Calculated properties

r²SCAN+rVV10 with HSE06 band edges run on Rb3Pr3P4S16 in P-1, hydrogen interstitial, in the growth that favours it most finished: formation energy with Fermi level in mid gap = 1.41 eV
hybrid DFT (HSE06) run on bixbyite In2O3 in Ia-3, Al on In's site next to Zn on In's site (remark: the host may rearrange around Al_In–Zn_In(+1); shallow levels aren't counted) finished: highest stable charge = 1 e
r²SCAN+rVV10 run on BaSrSiS4(010) surface in P21/m, terminated by a half-occupied layer of S, with BaSrSiS2 beneath, from the bulk band edges finished: ionization potential = 6.21 eV
hybrid DFT (HSE06) run on zinc-blende SiGe in F-43m, interstitial F next to interstitial F, an ordered alloy (remark: F_i–F_i(0) can rearrange into a lower defect) finished: net spin moment (charge 0) = 0 μB
r²SCAN with HSE06 band edges run on strontium monoaluminate (SrAl2O4) in P21, fluorine at the oxygen position, site 2a at 0.1 0.51 0.73, in the growth that favours it most finished: formation energy with Fermi level in mid gap = 0.04 eV
r²SCAN with HSE06 band edges run on Zn2BeO3 in Imm2, aluminum at the beryllium position, in the growth that favours it most finished: formation energy with Fermi level in mid gap = -0.81 eV
r²SCAN with HSE06 band edges run on Y3Al5O12 garnet, magnesium at the aluminum position, site 16a at 0 0 0 finished: zero phonon line (electron capture at charge 0) = 5.09 eV, relaxation energy (electron capture at charge 0) = 1.16 eV, mean phonon energy (electron capture at charge 0) = 63 meV, lower bound on the Huang Rhys factor (electron capture at charge 0) = 18.4, classical barrier to nonradiative capture (electron capture at charge 0) = 3.33 eV, emission peak if radiative (electron capture at charge 0) = 3.93 eV
r²SCAN+rVV10 run on Mg2HgSe3 in Cc, self-trapped hole polaron finished: trapping energy = 0.03 eV, level above valence band = 0.70 eV, distortion energy = 0.67 eV
r²SCAN with HSE06 band edges run on La6WO12 in R-3, N on O's site, site 18f at 0.04 0.86 0.89 finished: emission width at 300 K (electron capture at charge 0) = 0.74 eV
r²SCAN+rVV10 with HSE06 band edges run on Hg(NO3)(OH) in P21/c, Ag on Hg's site finished: transition level above valence band (+1/0) = 0.89 eV, transition level below conduction band (+1/0) = 2.89 eV, transition level above valence band (0/-1) = 2.16 eV, transition level below conduction band (0/-1) = 1.62 eV
r²SCAN+rVV10 run on beta-mercury(II) sulfide, dilute limit of Cr doping (remark: it replaces Hg; with a chemical potential of -0.4 eV for the replaced atom) finished: heat of solution from its element = -1.00 eV
hybrid DFT (HSE06) run on indium gallium zinc oxide (InGaZnO4) in P2/m, complex formed by tungsten at the indium position and tin at the gallium position, an ordered alloy (remark: Sn_Ga–W_In(+2) can rearrange into a lower defect) finished: binding energy (positive if they attract) (Fermi level at the conduction band's bottom) = -0.28 eV, binding energy (positive if they attract) (between neutral defects) = -0.28 eV
DFT (r2SCAN) run on MgZn2Se3(101) surface in Cc, MgZn2Se3-terminated, with MgZn2Se3 beneath, from the bulk band edges finished: ionization potential = 6.08 eV
hybrid DFT (HSE06) run on Pb6B10O21 in P-1, silicon at the boron position, site 2i at 0.44 0.57 0.8 finished: transition level above valence band (+1/0) = 3.73 eV, transition level below conduction band (+1/0) = 0.63 eV, transition level above valence band (0/-1) = 3.78 eV, transition level below conduction band (0/-1) = 0.58 eV
r²SCAN with HSE06 band edges run on lithium rubidium molybdate (RbLiMoO4) in Cc, magnesium at the lithium position (remark: further charges may be stable) finished: zero phonon line (hole capture at charge 0) = 5.22 eV, relaxation energy (hole capture at charge 0) = 0.47 eV, mean phonon energy (hole capture at charge 0) = 97 meV, lower bound on the Huang Rhys factor (hole capture at charge 0) = 4.8, classical barrier to nonradiative capture (hole capture at charge 0) = 12.03 eV, emission peak if radiative (hole capture at charge 0) = 4.75 eV
r²SCAN with HSE06 band edges run on alpha-Bi2O3 in P21/c, interstitial O finished: transition level above valence band (+2/0) = 0.91 eV, transition level below conduction band (+2/0) = 2.46 eV, transition level above valence band (0/-2) = 1.13 eV, transition level below conduction band (0/-2) = 2.24 eV